{"formula": "NbV3S8", "sg": "Imm2", "xc": "PBEsol+DMFT", "largest local d moment surviving at long times in the paramagnet [μ_B]": 0.636, "maximum equal-time d-shell moment [μ_B]": 1.861, "mass enhancement factor": 1.484}